Calculated properties

[HSE06 (partly with r2SCAN force constants) + T-matrix and Boltzmann transport] zinc-blende InAs [F-43m, #216], substitutional Ga impurity at the In site, electrically neutral, 1x10^20 defects/cc (remark: the same calculation in r2SCAN missed its lab check): avg. phonon-defect scattering rate (ΔIFC only, f = 0.5 THz) = 0.0084 ns⁻¹, avg. phonon-defect scattering rate (ΔIFC only, f = 1 THz) = 0.25 ns⁻¹, avg. phonon-defect scattering rate (ΔIFC only, f = 1.5 THz) = 4.9 ns⁻¹, avg. phonon-defect scattering rate (ΔIFC only, f = 2 THz) = 16 ns⁻¹
[HSE06 (partly with r2SCAN force constants) + T-matrix and Boltzmann transport] zinc-blende InP, substitutional Pt impurity at the In site, charge -1, defect conc. 1E20 cm-3, w/o free-carrier scattering (remark: the same calculation in r2SCAN missed its lab check on dopants that give free carriers; the defect's scattering is probably a little low; rough, as its electronic state depends on the k-points; the force constants are rough): avg. phonon-defect scattering rate (ΔIFC only, f = 0.5 THz) = 0.087 ns⁻¹, avg. phonon-defect scattering rate (ΔIFC only, f = 1 THz) = 2.4 ns⁻¹, avg. phonon-defect scattering rate (ΔIFC only, f = 1.5 THz) = 57 ns⁻¹, avg. phonon-defect scattering rate (ΔIFC only, f = 2 THz) = 58 ns⁻¹, avg. phonon-defect scattering rate (ΔIFC only, f = 3 THz) = 63 ns⁻¹
[PBEsol (partly with r2SCAN force constants) + T-matrix and Boltzmann transport] ZnInGaO4 [R3m], P on O's site, ordered model, (3 Ga + 1 Zn)-coordinated O site, charge -1, no free-carrier scattering, 1e20 defects/cm³ (remark: the same calculation in r2SCAN missed its lab check on dopants that give free carriers; the defect's scattering is probably a little low; the real, disordered material conducts heat much less well): avg. phonon-defect scattering rate (ΔIFC only, f = 0.5 THz) = 0.12 ns⁻¹, avg. phonon-defect scattering rate (ΔIFC only, f = 1 THz) = 2.8 ns⁻¹, avg. phonon-defect scattering rate (ΔIFC only, f = 1.5 THz) = 40 ns⁻¹, avg. phonon-defect scattering rate (ΔIFC only, f = 2 THz) = 180 ns⁻¹, avg. phonon-defect scattering rate (ΔIFC only, f = 3 THz) = 84 ns⁻¹, avg. phonon-defect scattering rate (ΔIFC only, f = 4 THz) = 92 ns⁻¹
[PBEsol (partly with r2SCAN force constants) + T-matrix and Boltzmann transport] wurtzite BeO [P6_3mc, #186], substitutional Ge impurity at the Be site, charge +2, defect conc. 1E20 cm-3, w/o free-carrier scattering (remark: the same calculation in r2SCAN missed its lab check on dopants that give free carriers; the defect's scattering is probably a little low): avg. phonon-defect scattering rate (ΔIFC only, f = 3 THz) = 0.37 ns⁻¹, avg. phonon-defect scattering rate (ΔIFC only, f = 4 THz) = 1.3 ns⁻¹, avg. phonon-defect scattering rate (ΔIFC only, f = 6 THz) = 8.5 ns⁻¹, avg. phonon-defect scattering rate (ΔIFC only, f = 8 THz) = 45 ns⁻¹, avg. phonon-defect scattering rate (ΔIFC only, f = 12 THz) = 62 ns⁻¹, avg. phonon-defect scattering rate (ΔIFC only, f = 16 THz) = 120 ns⁻¹
[PBEsol (partly with r2SCAN force constants) + T-matrix and Boltzmann transport] cubic GaP, Si interstitial, charge +2, defect conc. 1E20 cm-3, w/o free-carrier scattering (remark: the same calculation in r2SCAN missed its lab check on dopants that give free carriers; the defect's scattering is probably a little low; from a small supercell, whose images affect the defect strongly): avg. phonon-defect scattering rate (ΔIFC only, f = 0.5 THz) = 0.0040 ns⁻¹, avg. phonon-defect scattering rate (ΔIFC only, f = 1 THz) = 0.071 ns⁻¹, avg. phonon-defect scattering rate (ΔIFC only, f = 1.5 THz) = 0.71 ns⁻¹, avg. phonon-defect scattering rate (ΔIFC only, f = 2 THz) = 7.8 ns⁻¹, avg. phonon-defect scattering rate (ΔIFC only, f = 3 THz) = 83 ns⁻¹
[PBEsol (partly with r2SCAN force constants) + T-matrix and Boltzmann transport] B1 MgO, substitutional As impurity at the O site, charge -1, defect conc. 1E20 cm-3, w/o free-carrier scattering (remark: the same calculation in r2SCAN missed its lab check on dopants that give free carriers; the defect's scattering is probably a little low): avg. phonon-defect scattering rate (ΔIFC only, f = 2 THz) = 0.49 ns⁻¹, avg. phonon-defect scattering rate (ΔIFC only, f = 3 THz) = 3.7 ns⁻¹, avg. phonon-defect scattering rate (ΔIFC only, f = 4 THz) = 25 ns⁻¹, avg. phonon-defect scattering rate (ΔIFC only, f = 6 THz) = 410 ns⁻¹, avg. phonon-defect scattering rate (ΔIFC only, f = 8 THz) = 170 ns⁻¹, avg. phonon-defect scattering rate (ΔIFC only, f = 12 THz) = 280 ns⁻¹
[r2SCAN + T-matrix and Boltzmann transport] 3C-SiC [F-43m], Au on C's site, charge +3, no free-carrier scattering, 1e20 defects/cm³ (remark: this method missed its lab check on dopants that give free carriers; the defect's scattering is probably a little low): avg. phonon-defect scattering rate (ΔIFC only, f = 2 THz) = 0.19 ns⁻¹, avg. phonon-defect scattering rate (ΔIFC only, f = 3 THz) = 1.2 ns⁻¹, avg. phonon-defect scattering rate (ΔIFC only, f = 4 THz) = 6.0 ns⁻¹, avg. phonon-defect scattering rate (ΔIFC only, f = 6 THz) = 230 ns⁻¹, avg. phonon-defect scattering rate (ΔIFC only, f = 8 THz) = 110 ns⁻¹, avg. phonon-defect scattering rate (ΔIFC only, f = 12 THz) = 100 ns⁻¹
[HSE06 (partly with r2SCAN force constants) + T-matrix and Boltzmann transport] rutile SnO2 [P42/mnm], W on Sn's site, charge +2, no free-carrier scattering, 1e20 defects/cm³ (remark: the same calculation in r2SCAN missed its lab check on dopants that give free carriers; the defect's scattering is probably a little low; the change in the bonds probably reaches beyond the atoms calculated): avg. phonon-defect scattering rate (ΔIFC only, f = 1.5 THz) = 1.2 ns⁻¹, avg. phonon-defect scattering rate (ΔIFC only, f = 2 THz) = 13 ns⁻¹, avg. phonon-defect scattering rate (ΔIFC only, f = 3 THz) = 63 ns⁻¹, avg. phonon-defect scattering rate (ΔIFC only, f = 4 THz) = 69 ns⁻¹, avg. phonon-defect scattering rate (ΔIFC only, f = 6 THz) = 64 ns⁻¹, avg. phonon-defect scattering rate (ΔIFC only, f = 8 THz) = 110 ns⁻¹
[r2SCAN + T-matrix and Boltzmann transport] diamond-cubic Ge, substitutional Pb, electrically neutral, 1x10^20 defects/cc (remark: this method missed its lab check): avg. phonon-defect scattering rate (ΔIFC only, f = 0.5 THz) = 0.0050 ns⁻¹, avg. phonon-defect scattering rate (ΔIFC only, f = 1 THz) = 0.090 ns⁻¹, avg. phonon-defect scattering rate (ΔIFC only, f = 1.5 THz) = 0.96 ns⁻¹, avg. phonon-defect scattering rate (ΔIFC only, f = 2 THz) = 35 ns⁻¹, avg. phonon-defect scattering rate (ΔIFC only, f = 3 THz) = 24 ns⁻¹, avg. phonon-defect scattering rate (ΔIFC only, f = 4 THz) = 4.0 ns⁻¹
[r2SCAN + T-matrix and Boltzmann transport] zincite (ZnO), substitutional Er impurity at the Zn site, charge +1, defect conc. 1E20 cm-3, w/o free-carrier scattering (remark: this method missed its lab check on dopants that give free carriers; the defect's scattering is probably a little low): avg. phonon-defect scattering rate (ΔIFC only, f = 1.5 THz) = 65 ns⁻¹, avg. phonon-defect scattering rate (ΔIFC only, f = 2 THz) = 50 ns⁻¹, avg. phonon-defect scattering rate (ΔIFC only, f = 3 THz) = 33 ns⁻¹, avg. phonon-defect scattering rate (ΔIFC only, f = 4 THz) = 17 ns⁻¹
[PBEsol (partly with r2SCAN force constants) + T-matrix and Boltzmann transport] zinc-blende AlP [F-43m, #216], substitutional Zr impurity at the Al site, charge +1, defect conc. 1E20 cm-3, w/o free-carrier scattering (remark: the same calculation in r2SCAN missed its lab check on dopants that give free carriers; the defect's scattering is probably a little low; from a small supercell, whose images affect the defect strongly): avg. phonon-defect scattering rate (ΔIFC only, f = 1 THz) = 0.40 ns⁻¹, avg. phonon-defect scattering rate (ΔIFC only, f = 1.5 THz) = 2.5 ns⁻¹, avg. phonon-defect scattering rate (ΔIFC only, f = 2 THz) = 11 ns⁻¹, avg. phonon-defect scattering rate (ΔIFC only, f = 3 THz) = 140 ns⁻¹, avg. phonon-defect scattering rate (ΔIFC only, f = 4 THz) = 84 ns⁻¹, avg. phonon-defect scattering rate (ΔIFC only, f = 6 THz) = 46 ns⁻¹
[HSE06 (partly with r2SCAN force constants) + T-matrix and Boltzmann transport] diamond cubic Si, substitutional Rh, charge +1, defect conc. 1E20 cm-3, w/o free-carrier scattering (remark: the same calculation in r2SCAN missed its lab check on dopants that give free carriers; from a small supercell, whose images affect the defect strongly): avg. phonon-defect scattering rate (ΔIFC only, f = 1 THz) = 0.040 ns⁻¹, avg. phonon-defect scattering rate (ΔIFC only, f = 1.5 THz) = 0.20 ns⁻¹, avg. phonon-defect scattering rate (ΔIFC only, f = 2 THz) = 0.61 ns⁻¹, avg. phonon-defect scattering rate (ΔIFC only, f = 3 THz) = 7.9 ns⁻¹, avg. phonon-defect scattering rate (ΔIFC only, f = 4 THz) = 110 ns⁻¹, avg. phonon-defect scattering rate (ΔIFC only, f = 6 THz) = 84 ns⁻¹